H-covered Ge(110), reaction GeH3SiH3(g) + H* → SiH3* + GeH4(g) (exchange with a surface group; the two bonds swap partners) at a surface Ge atom, 1.36 nm² supercell
functional: ωB97M-V//r2SCAN+rVV10
remark: not checked against measurements
E_ads before reaction (negative = bound): -0.29 eV
overall reaction energy, from separated reactants to separated products: -0.25 eV
reaction energy to the adsorbed product state, referenced to the separated reactants, before desorption: -0.44 eV
energy required to desorb the gaseous product: 0.20 eV

non-crystalline In-Ga oxide of metal composition In:Ga = 2:1, 12 non-hydroxyl O atoms (those within 4 Å of the defect) at interstitial H (charge +1; as a hydroxyl; nearest metals In at 2.5 Å, In at 2.6 Å, In at 2.8 Å, Ga at 2.9 Å and In at 3.0 Å)
functional: r2SCAN
remark: not checked against measurements; a learned potential made the glass; includes a lasting rearrangement of the glass; without the cell's charged background, about 0.2 eV higher per unit of positive charge
site-averaged initial-state O 1s CLBE shift relative to the same sites without the defect: 0.02 eV